According to PBEsol on HSE06 geometries, a complex of a Mg-for-Si substitution and an O-for-N substitution in β-Si$_{3}$N$_{4}$ (charge 0, spin 1/2, on the N site with 3 Si at a mean 1.74 Å, about C1 symmetry, nucleus: Si with 4 N at 1.73 to 1.74 Å, 3.34 Å from the atom with the most spin) has a ∫(ρ↑ − ρ↓) dV over the atom's Voronoi cell of 0.001 electrons.
At the r2SCAN+rVV10//rev-vdW-DF2 level, CH$_{3}$OH on Co(0001) (remark: the same calculation in rev-vdW-DF2 missed its lab check on binding energies) shows an adsorption Gibbs free energy ΔG$_{ads}$(T, p) at T = 200 °C and p = 10 Pa, harmonic approximation of 0.46 eV, an adsorption Gibbs free energy ΔG$_{ads}$(T, p) at T = 300 °C and p = 10 Pa, harmonic approximation of 0.69 eV and an adsorption Gibbs free energy ΔG$_{ads}$(T, p) at T = 400 °C and p = 10 Pa, harmonic approximation of 0.91 eV.
According to r2SCAN meta-GGA, an O vacancy occupied by a single H atom in amorphous In-Ga-Zn-O (In:Ga:Zn = 2:3:1) (defect charge state +1, H environment: 3 bonded In (1.98, 2.13, 2.40 Å), nearest O (2.59 Å)) (remark: a learned potential made the glass; this method's wavenumbers just missed their lab check) has a wavenumber of the stiffest harmonic H mode of 1089 cm-1 and a Q$_{B}$(H) of -0.49 e.
At the HSE06-D3(BJ)//r2SCAN+rVV10 with a CCSD(T) cluster correction level, the etch step (*O)SiF3 + HF(g) + HF(g) → *OH + HF(g) + SiF4(g) (HF breaking the last Si-O back bond, with a second HF as the proton's relay; once the site has reacted with 1 HF) on α-quartz SiO2(0001) with 9.7 F per nm² (1.44 nm² cell) (remark: r2SCAN+rVV10 missed its lab check on barriers; a higher saddle may lie on the way; the saddle covers only a later part of the step; the saddle covers only part of the step) shows an E$_{a}$,rev (from adsorbed products) of 1.89 eV.